First-principles data

Task: estimate the r²SCAN result for As substituting for Cu at the unstable stacking fault for 1/6[11-2] slip on (111) in copper (Cu) [Fm-3m] (remark: not checked against measurements).
Answer: segregation energy at the site closest to the fault plane (negative = bound) -0.137 eV and change in fault energy per 1% of sites, estimated for a dilute random solid solution -8.7 mJ/m²

Task: estimate the RPBE//rev-vdW-DF2 result for Al(N(CH3)2)Cp adsorbed on Al-terminated Al3Ta(110) (remark: the same calculation in rev-vdW-DF2 missed its lab check).
Answer: ΔE_f [Al(s), CH4(g), NH3(g), H2(g) reference] 7.94 eV

Task: estimate the ωB97M-V result for the gas-phase reaction AsH2(NEtMe) → AsH3 + MeN=CHMe (remark: not checked against measurements).
Answer: one-step activation enthalpy at 298 K 272.1 kJ/mol, G_TS − G_reactants at 298 K and 1 bar, single step 272 kJ/mol, G_TS − G_reactants at 500 K and 1 bar, single step 272 kJ/mol, G_TS − G_reactants at 700 K and 1 bar, single step 272 kJ/mol and single-step entropy of the transition state relative to the reactants at 298 K and 1 bar -1 J/(mol K)

Task: estimate the ωB97M-V//ωB97X-D3(BJ) result for gaseous PEt (name: ethylphosphorus).
Answer: P 3p character of the orbital vacated on vertical ionization 92 %, H 1s character of the orbital vacated on vertical ionization 6 % and rms radius of the orbital vacated by ionization without geometry relaxation 1.5 angstrom

Q: What does r²SCAN give for an In atom (bonded to 6 O; to 5 O without the defect; 2.85 Å from the defect) at interstitial H (charge -1; as a hydroxyl; nearest metals Zn at 2.5 Å, Ga at 2.7 Å, In at 2.9 Å, Ga at 3.3 Å and Ga at 3.6 Å) in InGaZnO4 in a low-density amorphous state at 5.24 g/cm³ (remark: such values missed their lab check, which had only other elements; a learned potential made the glass; metals trap two of the electrons, and in HSE06 such forms are almost never as stable as charge +1; includes a lasting rearrangement of the glass)?
A: The C_Q (e²qQ/h) of ¹¹⁵In is 187 MHz and the asymmetry parameter η of the electric field gradient tensor is 0.78.

Q: What does RPBE//rev-vdW-DF2 give for the reaction CH3Br* → CH3* + Br* on Si-terminated TiSi(210) (axes b < c < a)?
A: The forward activation barrier from the adsorbed reactant is 0.96 eV and the E_TS relative to the gas-phase reactant is 0.74 eV.

Task: estimate the transition-state theory on HSE06-D3(BJ)//r2SCAN+rVV10 result for the reaction O-H* + HfI4 → O-HfI3* + HI at a full inhibitor layer of bis(dimethylamino)dimethylsilane (bound by SiMe2(NMe2)2 + H* → SiC4H12N* + C2H7N; 2.1 per nm²) on a-SiO2 (4.1 OH/nm²) (10 Pa gas pressure, 1.45 nm² cell) (remark: not checked against measurements; one patch of a glass that a learned potential made; the slab has a lower form; with estimated vibrations).
Answer: activation energy for reaction out of the adsorbed state from the Arrhenius equation at 250 °C 0.63 eV, lg(k/s⁻¹) for the reaction starting from the adsorbed state, 250 °C 7.1, lg(k_rev/s⁻¹), T = 250 °C 10.7 and log10 of the reaction probability per surface collision at 250 °C -2.3

Task: estimate the rev-vdW-DF2 result for Ir(CH2CHCH2)2(CH2CHCH) adsorbed on Si-terminated IrSi(011) (axes b < a < c).
Answer: shortest Ir–Si bond length between adsorbate and surface 2.33 angstrom, shortest bond between an Ir atom of the adsorbate and an Ir atom of the surface 2.77 angstrom, shortest C–Si bond length between adsorbate and surface 1.89 angstrom, shortest C–Ir bond length between adsorbate and surface 2.27 angstrom, longest C-C bond length in the adsorbate 1.52 angstrom and length of the longest Ir-C bond within the adsorbed species 2.34 angstrom

Q: What does harmonic transition-state theory on r2SCAN+rVV10//rev-vdW-DF2 give for the reaction Hf(CH3)2* → Hf(CH2)(CH3)* + H* on Hf/N-terminated HfN(100) (remark: the same calculation in rev-vdW-DF2 missed its lab check on barriers; the program warned about an electronic state; the barrier may be too low, as DFT didn't follow the whole path)?
A: The log10 k_fwd (s⁻¹) at 200 °C is 6.5, the log10 k_fwd (s⁻¹) at 300 °C is 7.6, the log10 k_fwd (s⁻¹) at 400 °C is 8.4 and the log10 of the reverse rate constant in s⁻¹ at 300 °C, per site at unit coverages is 5.0.

Task: estimate the r²SCAN result for an O atom (bonded to 4 In at 2.11 to 2.29 Å) in non-crystalline In-Zn oxide of metal composition In:Zn = 2:1 (sample 2, generated by quenching, no defect introduced) (remark: such values missed their lab check; a learned potential made the glass).
Answer: NQCC C_Q for ¹⁷O -1.74 MHz and asymmetry parameter η of the electric field gradient tensor 0.66

Q: What does HSE06 + Boltzmann transport with a constant relaxation time give for YPd [Cmcm] (relaxed using the r2SCAN functional, a the shortest axis and b the longest) (remark: the same calculation in r2SCAN missed its lab check on Hall coefficients for a constant mean free path; the mean Hall coefficient's sign depends on the scattering that is assumed; so anisotropic that a polycrystal's value can lie far from the mean)?
A: The weak-field ordinary Hall coefficient at 295 K with the magnetic field along the a axis is -0.580 ×10⁻¹⁰ m³/C, the low-field Hall coefficient R_0 for H ∥ b at T = 295 K is 0.336 ×10⁻¹⁰ m³/C, the weak-field ordinary Hall constant at 295 K for a c-axis field (positive if hole-like) is -0.424 ×10⁻¹⁰ m³/C and the direction-averaged ordinary low-field Hall coefficient R_H at 295 K (negative for electrons) is -0.223 ×10⁻¹⁰ m³/C.

Task: estimate the r²SCAN result for H migration by the interstitial mechanism in MgO [Fm-3m] (path: the lowest for long-range travel, charge -1) (remark: not checked against measurements).
Answer: diffusion barrier 0.92 eV, migration volume (positive if pressure raises the barrier) 3.3 Å3, minimum ∂E_m/∂ε_biax over orientations, (001) plane, tensile strain positive -221 meV/%, biaxial strain sensitivity of the activation energy for migration, (001) plane, tension positive, signed maximum over orientations 38 meV/%, minimum strain derivative of the migration barrier over orientations, uniaxial stress along [110] (tensile strain positive) -158 meV/% and highest change in migration barrier per unit tensile strain over all orientations, uniaxial stress along [110] 18 meV/%

Q: What does ωB97M-V//ωB97X-D3(BJ) give for the electron-induced dipolar dissociation of gaseous WCl2 into Cl⁻ and WCl⁺ (remark: not checked against measurements; a ground state's spin is unsure)?
A: The thermodynamic threshold (T = 0 K) is 8.88 eV.

Task: estimate the r2SCAN ΔSCF on r2SCAN+rVV10 geometries result for an O atom (bonded to C, and to Hf of the surface) of intact adsorbed EtCOOH on hydroxylated (-111) surface of monoclinic HfO2 with 2.3 terminal and 2.3 bridging OH groups per nm² (adsorbate coverage of 0.76 per nm²) (remark: its lab check passed, but had no case like this; at best metastable, as a reacted form is lower).
Answer: binding energy E_b of the oxygen 1s level with respect to the vacuum level of the surface without adsorbates (calibrated to one measured line) 537.46 eV, O 1s binding energy shift relative to the substrate peak 2.25 eV, initial-state component of the O 1s binding energy shift with respect to the substrate line 1.03 eV and final-state contribution to the O 1s core-level shift relative to the substrate peak 1.22 eV

Task: estimate the harmonic transition-state theory on r2SCAN+rVV10//rev-vdW-DF2 result for the Rh(111) surface reaction step Al(CH3)2(s) + RhF6(s) → Al(CH3)2F(s) + RhF5(s), with (s) denoting an adsorbed surface species (remark: the same calculation in rev-vdW-DF2 missed its lab check on barriers; the saddle is only one stage's, and another may be higher; DFT didn't follow the whole path; the slab's lower magnetic state isn't used).
Answer: log10 of the reverse rate constant in s⁻¹ at 300 °C, per site at unit coverages -13.0

Q: What does r2SCAN + Landauer transport give for substitutional Mo (Si site) at the (110) twin boundary of NiSi in the MnP structure (solute coverage 1.47 atoms/nm²) (remark: this method missed its lab check on pure metals' clean boundaries; may not be converged)?
A: The solute contribution to the specific grain boundary resistance is 0.5 fΩ m², the areal resistance is 1.67 fΩ m², the ⟨R⟩, average electron reflection probability is 50.3 % and the G/A (Landauer) is 0.3007 ×10¹⁵ S/m².

Task: estimate the ωB97X-D3(BJ) result for gaseous ZrCl3(NHtBu)⁻ (doublet, anion of: (tert-butylamido)trichlorozirconium).
Answer: ∠(Cl–Zr–N)_max 118 °

Task: estimate the rev-vdW-DF2//r2SCAN+rVV10 result for the reaction AsH3(g) → AsH2* + H* (dissociative adsorption; AsH2 goes to the In atom and H to the P atom) at two top atoms that surface each other across a trough (bare In and bare P) on pristine (110) facet of InP (1.47 nm² supercell) (remark: not checked against measurements).
Answer: binding energy of the reactant to the surface (negative if bound) -0.53 eV and relative energy of the product (non-interacting reactants taken as zero) -0.66 eV

Q: What does HSE06-D3(BJ)//r2SCAN+rVV10 give for the reaction PH3(g) → PH2* + H* (dissociative adsorption) at the two atoms of one dimer (bare Si and bare Si) on clean Si(001)-2×1, with one Ga atom in the nearest like top site that isn't bonded to the site (2.36 nm² cell) (remark: r2SCAN+rVV10 missed its lab check on barriers; the adsorbed state is at another site)?
A: The activation energy with respect to the adsorbed reactant is 0.87 eV.

Q: What does RPBE give for an Al(100) substrate with a pseudomorphic Pt coating (remark: the same calculation in r2SCAN+rVV10 missed its lab check on wetting)?
A: The layer 1 addition energy per atom, relative to the equilibrium bulk metal (negative: wets) is -1.24 eV, the formation energy per atom of monolayer 2 relative to the unstrained bulk metal is 0.45 eV, the formation energy per atom of monolayer 3 relative to the unstrained bulk metal is 0.08 eV, the first-monolayer wetting energy per unit area relative to the bulk metal (negative = wetting) is -2.41 J/m^2, the E_b(1 ML) = (E_slab + N E_atom − E_ML/slab)/N is 6.07 eV and the subsurface burial energy of the first monolayer, per atom (negative if burial is favored) is -0.29 eV.

Q: What does RPBE give for C substituting for Si at the Σ5 (310)[001] symmetric tilt grain boundary in fluorite CoSi2 (solute coverage 1.12 atoms/nm²) (remark: not checked against measurements; a lower structure may exist)?
A: The segregation energy relative to the equivalent site in bulk CoSi2 (negative if bound), most stable site is -1.74 eV.

Task: estimate the r2SCAN on r2SCAN+rVV10 geometries result for a Cl atom (in Cl3Hf; bonded to Hf; one of 3 alike) of the adsorbed product of the step HfCl4 → HfCl3* + Cl* on pristine GaAs (110) facet (adsorbate coverage of 0.74 per nm²) (remark: the product may have lower forms).
Answer: Cl Bader charge (ground state) -0.60 e, final-state Bader charge of Cl, including the core-hole charge 0.05 e, adsorbate's uptake of Bader electrons in response to core ionisation (overstates the charge transfer) 0.29 and initial-state Cl 2p3/2 CLS range over like atoms (max − min) 0.36 eV

Q: What does binary-encounter-Bethe (BEB) theory on Hartree-Fock orbitals with an ωB97M-V threshold give for gaseous Ni(CO)3(NH3) (name: amminetricarbonylnickel) (remark: not checked against measurements; its ionization threshold is unsure; Hartree-Fock's electronic state may differ from DFT's)?
A: The peak value of the total electron ionisation cross-section Q_ion is 14.3 Å² and the electron energy E_max at peak ionization cross section is 104 eV.

Q: What does r2SCAN molecular dynamics give for one impact of a neutral 25 eV He atom on H-terminated Si(100)-(2×1) (one H per dimer atom) (incident along the normal, on a line that passes 1.92 Å from Si 1.2 Å below the top and 0.14 Å from Si 2.5 Å below the top, slab at 0 K, depths below the host's highest atom, negative above it) (remark: the pseudopotentials make the closest collision's repulsion too low; one trajectory, not a mean)?
A: The lattice kinetic energy of the slab at time 0.4 fs is 0.00 eV, the lattice kinetic energy of the slab at time 2.2 fs is 0.00 eV, the lattice kinetic energy of the slab at time 4.1 fs is 0.00 eV, the lattice kinetic energy of the slab at time 6 fs is 0.00 eV, the lattice kinetic energy of the slab at time 7.9 fs is 0.00 eV and the lattice kinetic energy of the slab at time 9.9 fs is 0.02 eV.

Q: What does r²SCAN give for an In atom (bonded to 5 O; 3.25 Å from the defect) at interstitial H (charge +1; as a hydroxyl; nearest metals In at 2.5 Å, In at 2.7 Å, In at 2.8 Å, In at 2.8 Å and In at 2.9 Å) in non-crystalline In-Zn oxide of metal composition In:Zn = 5:1 (remark: not checked against measurements; a learned potential made the glass; without the cell's charged background, about 0.2 eV higher per unit of positive charge; with the core hole its sign may differ)?
A: The initial-state In 1s binding energy relative to the average for indium in the defect-free film is 0.19 eV and the In 1s binding energy shift without final-state effects, relative to the same atom in the absence of the defect is -0.08 eV.

Q: What does rev-vdW-DF2 give for the elementary step CCCC_ad → 2 C2_ad on Si-terminated TaSi2(10-12) (remark: this method missed its lab check)?
A: The forward activation barrier from the adsorbed reactant is 1.43 eV.

Q: What does r2SCAN+rVV10 on rev-vdW-DF2 geometries give for Mg single atom on pristine 1H-phase NbS2 monolayer, free-standing (remark: this method missed its lab check; noisy, as this method makes the sheet falsely magnetic)?
A: The binding energy at the most stable site, relative to the free atom (positive = bound) is 3.03 eV and the transition-state energy relative to the isolated atom, for passage through the sheet is 1.37 eV.

Task: estimate the r2SCAN-D4/SMD//B3LYP-D4 result for F⁻ attack on a SiH(GeH3)F-GeH3 cluster representing SiGe with Si–Ge bond rupture in aqueous medium (3 additional explicit H₂O, etchant at 1 mol L⁻¹, alternative pathway (associative) rather than the lowest found) (remark: this method missed its lab check; rough, as a constrained structure stands in for a saddle; ωB97M-V's barriers for Ge and SiGe are far above those from measured etch rates).
Answer: Gibbs energy of activation at 25 °C taken as the largest increase from the reactants or any preceding minimum 41.9 kJ/mol

Task: estimate the r²SCAN result for HfAg [P4/nmm] (r2SCAN structure).
Answer: ballistic conductance per unit area across the (001) plane 0.425 ×10¹⁵ S/m², ballistic conductance per unit area across the (100) plane 0.596 ×10¹⁵ S/m², ballistic conductance per unit area across the (110) plane 0.569 ×10¹⁵ S/m², ballistic conductance per unit area across the (101) plane 0.572 ×10¹⁵ S/m² and ballistic conductance per unit area across the (111) plane 0.562 ×10¹⁵ S/m²

Task: estimate the scalar-relativistic LDA result for the Se + Xe system (two neutral atoms in free space) (pair energy minus the sum of the isolated-atom energies, lowest state found) (remark: not checked against measurements).
Answer: pair interaction energy at an interatomic distance of 0.3 Å 10710.5 eV, pair interaction energy at an interatomic distance of 0.35 Å 7291.1 eV, pair interaction energy at an interatomic distance of 0.4 Å 5071.9 eV, pair interaction energy at an interatomic distance of 0.45 Å 3576.0 eV, pair interaction energy at an interatomic distance of 0.5 Å 2610.0 eV and pair interaction energy at an interatomic distance of 0.6 Å 1495.9 eV

Task: estimate the ωB97X-D3(BJ) result for gaseous GeCl3(NMe2) (name: trichloro(dimethylamino)germane).
Answer: zero-point energy correction 2.384 eV

Q: What does r²SCAN give for polar Pca2₁ ZrO2 containing Mg on 3.12% of cation sites together with compensating O-site vacancies on 1.56% of O sites ((001) layer strained biaxially by 0%, random alloy modelled by a single Zr31MgO63 SQS, no domain walls, long axis as 1 and polarization direction as 3, fluorite taken as the nonpolar reference) (remark: not checked against measurements)?
A: The elastic constant C11 is 335 GPa, the elastic constant C22 is 374 GPa, the elastic constant C33 is 377 GPa, the elastic constant C23 is 123 GPa, the elastic constant C13 is 98 GPa and the elastic constant C12 is 127 GPa.